Calculated properties

Within revPBE, TiCdN2 (space group R-3m, rhombohedral) is found to have a harmonic mean of the directional hole effective masses of 0.326 m0.